Computed values

crystal & case & method & remark & substrate workfunction (WF) before SAM deposition [eV] \\
\hline
bare Ir(111) & ordered monolayer of C6H6O (R-OH → RO* + ½ H2, R = phenyl), 4.49 molecules per nm², 2 per cell & rev-vdW-DF2 & not checked against measurements & 5.79 \\
(111) face of bare aluminum & ordered monolayer of the thiol C8H18S (R-SH → RS* + ½ H2, R = octyl), 4.15 molecules per nm², 2 per cell & BEEF-vdW on rev-vdW-DF2 geometries & not checked against measurements & 4.27 \\